First-principles data

1. InAl3P2As2 [Cm], (010) surface, 8.0 Å film: GGA-PBEsol E_vac − E_CBM 4.27 eV
2. KAlS2 [C2/c], (001) surface, 7.6 Å film: r²SCAN E_vac − E_CBM 2.30 eV
3. (010) VRuO3 surface [P-1, triclinic], 4.2 Å thick layer: GGA-PBEsol E_vac − E_CBM 5.13 eV
4. (110) Si2CGe surface [Fmm2, orthorhombic], 4.9 Å thick layer: TASK E_vac − E_CBM 4.61 eV
5. (11-20) HgZn2S2Se surface [R3m, rhombohedral], 5.9 Å thick layer: HISS E_vac − E_CBM 3.65 eV
6. (100) In2AlN3 surface [I-4m2, tetragonal], 6.7 Å thick layer: HSE12 E_vac − E_CBM 4.04 eV
7. (010) CsHgFCl2 surface [P21/m, monoclinic], 11.2 Å thick layer: DFT-LDA E_vac − E_CBM 3.84 eV
8. KZnP, (11-20)-cut slab, about 8 Å thick, with sodium in place of the outermost potassium: N12 E_vac − E_CBM 2.79 eV
9. (010) TlGaO2 surface [Ima2, orthorhombic], 12.0 Å thick layer: r²SCAN E_vac − E_CBM 2.54 eV
10. (010) YO2 surface [C2/m, monoclinic], 3.7 Å thick layer: HISS E_vac − E_CBM 1.33 eV
11. 4H-PbI2 [P63mc], sheet, 1 layer: r2SCAN+rVV10 E_vac − E_CBM 3.72 eV
12. (010) PbCd3S4 surface [Cm, monoclinic], 10.5 Å thick layer: HSE E_vac − E_CBM 3.41 eV